formula	space group	system	observed	method	remark	result
ordered Ta₀.₆Nb₀.₄W	#10	neutral point defect W_Ta (next to 1 Nb, 3 Ta and 4 W), 40 atoms per supercell, pure elements as reference	-	r2SCAN+SOC	doubtful: it includes the strain energy of another functional's geometry	formation energy -0.15 eV
Mo2Ta3NbAl2C6	Pm	-	-	PET-MAD-S 1.6 (machine-learned potential)	-	bulk modulus 236 GPa
GaCrMgS₄	#74	neutral point defect Ga_Cr, 28 atoms per supercell, pure elements as reference	-	hybrid DFT (HSE06)	doubtful: it includes the strain energy of another functional's geometry	formation energy 1.11 eV
BaCaF2	R-3m	(10-10) surface, 6.3 Å film	-	SOGGA	-	work function 2.34 eV
SnZrS₄	#8	atomically thin sheet, 1L	-	HSE06+D3	-	electron affinity 6.05 eV
cupric molybdate (CuMoO₄)	#63	(110) face, 9.6 Å slab	-	DFT (PBEsol)	-	work function 4.96 eV
ScK₃Cl₆	#148	-	-	DFT (PBEsol)	-	lattice constant a 7.640 Å; lattice constant c 17.69 Å
Bi₂ZnPd₉	#123	neutral point defect Zn_Pd (site 4 of 4), periodic cell with 24 atoms	-	hybrid DFT (HSE06)	-	density of states within about 0.4 eV of the Fermi level 0.269 states/eV per atom
Ga₂NbTa₂(100) surface	#127	10.3 Å slab	-	BEEF-vdW	-	theoretical band gap 0.00 eV
Ge8SSe3Te4	Pm	neutral Te-on-Se antisite (site 2 of 3), 32-atom cell	-	DFT (LDA)	-	theoretical widest gap near the Fermi level 0.467 eV; theoretical gap between filled and empty levels 0.467 eV
Ga₂AgNaSe₄	#82	-	-	DFT (PBEsol)	-	hole mass (harmonic mean over directions) 0.312 m_e; shear modulus (Hill average) 11.33 GPa; Young's modulus (Hill average) 31.43 GPa; highest zone-centre vibration of the computed cell 253.4 cm⁻¹; Poisson's ratio (Hill average) 0.387; longitudinal speed of sound in a polycrystal 3.591 km/s
PtHfGe	#62	neutral point defect Geᵢ, periodic cell with 24 atoms	-	DFT (r2SCAN)	-	largest shift of a host atom 0.462 Å
W₂Ta₂S₃Se₅	#6	neutral point defect Vac_Ta (site 1 of 2), periodic cell with 24 atoms	-	r2SCAN+D3(BJ)	-	mean outward shift of the defect site's first shell of neighbours 0.076 Å; largest shift of a host atom 0.531 Å
YCuIn	P-62m	(10-10) surface, 19.3 Å film	-	hybrid DFT (HSE06)	-	theoretical band gap 0.00 eV
BaCdCu4O6	C2/m	-	-	OFR2	doubtful: the cell and its end members may not have kept one structure	energy of mixing from BaCu2O3 and CdCu2O3 in the Cmmm structure 34.23 meV/atom
Rh₂Sc₇Se₂	-	(010)-oriented film, around 14 Å in thickness, indices relative to the ordered structure's axes, outermost Rh exchanged for Co	-	DFT (PBEsol)	-	magnetic moment 0.04 μB/atom
ScLaB₂O₆	#148	point defect Sr_La, 1/4 substitution	-	WC	doubtful: the moment doesn't fit the electron count, so bands are partly filled on this k-mesh	theoretical widest gap near the Fermi level 4.619 eV; theoretical gap between filled and empty levels 0.000 eV
Zn₄Cd₃SSe₆	#8	-	-	DFT (PBEsol)	-	bulk modulus 60 GPa
Cu₂BaO₂	#141	point defect Cs_Ba, 1/6 substitution	-	DFT (PBEsol)	doubtful: it relaxed to a cell whose proportions differ from the given one's by over 8%	net spin moment of the cell 0.647 μB; largest spin moment on one atom 0.080 μB
ordered Cd₀.₇₅Hg₀.₂₅Te	#121	point defect Se_Te, 1/16 substitution	-	DFT (LDA)	doubtful: it includes the strain energy of another functional's geometry	substitution energy -0.36 eV
NiPdGeSi(100) surface	#31	6.7 Å slab	-	DFT (PBEsol)	-	surface energy 1.56 J/m2
Ga₂PtY₂	#12	-	-	r2SCAN+D3(BJ)	-	density of states within about 0.2 eV of the Fermi level 0.527 states/eV per atom
CoRhRu	#107	neutral point defect Vac_Rh, periodic cell with 27 atoms	-	DFT (r2SCAN)	doubtful	net spin moment of the cell 21.24 μB
Ni₂MgO₄	#12	neutral point defect Fᵢ, periodic cell with 28 atoms	-	DFT (r2SCAN)	-	density of states within about 0.4 eV of the Fermi level 0.160 states/eV per atom; spin polarisation near the Fermi level 98.88 %; net spin moment of the cell 7 μB; largest spin moment on one atom 0.901 μB
Ag₂SiTe₃	#36	-	-	MGGAC	-	hole mass (harmonic mean over directions) 0.596 m_e
tetragonal strontium hafnium oxide	#140	-	SrHfO3 (cubic perovskite, Pm-3m): band gap = 6.1 eV	B1WC	-	theoretical widest gap near the Fermi level 5.450 eV; theoretical gap between filled and empty levels 5.450 eV
Sn₄VS₃Se₇	#156	-	-	rVV10	-	density of states within about 0.4 eV of the Fermi level 0.307 states/eV per atom; spin polarisation near the Fermi level 56.99 %; largest spin moment on one atom 1.454 μB
AgCa₂LiCl₆	#146	neutral point defect Vac_Ca (site 2 of 2), periodic cell with 30 atoms	-	DFT (LDA)	-	largest spin moment on one atom 0.000 μB
BaGeO3	P212121	(100) surface, 4.6 Å film	-	DFT (PBEsol)	-	electron affinity 1.95 eV
Al₄GaIr	#70	point defect Fe_Ir, 1/4 substitution	-	DFT (PBEsol)	-	substitution energy 1.95 eV
Ga₂InAg	#123	-	-	r2SCAN+SOC	-	density of states within about 0.4 eV of the Fermi level 0.350 states/eV per atom
LaBaF₅	#15	point defect Y_Ba, 1/6 substitution	-	MACE-MPA-0 (machine-learned potential)	-	substitution energy 0.82 eV